At the r2SCAN+rVV10 level, ThHf2Te6 in #148 shows a calculated direct gap E_g^dir of 1.16 eV.
At the r²SCAN level, Mn2Co2Zn in #83 shows a calculated E_gap of 0.00 eV.
According to r²SCAN, CoRh3C in #221 has a mass density of 9.90 g/cm³, a cohesive energy of 5.51 eV per atom and a DOS at the Fermi level of 0.847 per eV per atom.
According to r²SCAN, cubic BaPbO3 has a calculated E_gap of 0.00 eV.
At the r2SCAN+rVV10 level, rhombohedral CrCl3 shows a calculated ΔE (lowest direct gap − fundamental gap, free-standing 1L) of 0.03 eV, a monolayer ionization potential of 7.41 eV, a vacuum level offset ΔE_vac between the two sides of an isolated layer of 0.00 eV, a calculated band gap increase from bulk to freestanding monolayer of 0.17 eV and a net sheet magnetisation of a free-standing layer of 19.5 μB per nm².
At the GGA-PBE level, Fe7Pt in #229 shows a magnetic moment of 2.38 μ_B/atom.
According to r²SCAN, CsZnPO4 in #147 has a mass density of 4.19 g/cm³, an energy relative to competing phases of 12 meV per atom and a cohesive energy of 4.72 eV per atom.
At the r2SCAN+rVV10 level, V3AsN in #63 shows an atomic volume of 12.0 Å³/atom.
According to r²SCAN, Mo2ZnN in #194 has a shear modulus G of 47 GPa and a Young's modulus of 131 GPa.
According to r²SCAN, Ac2MgS4 in Ama2 has a calculated direct gap E_g^dir of 2.39 eV and a calculated E_g^SOC of 2.33 eV.
At the r2SCAN+U level, CoP2O7 in #4 shows a formation enthalpy of -1.88 eV per atom.
At the r2SCANh level, TiO2(H) shows a magnetic moment of 0.00 μ_B/atom.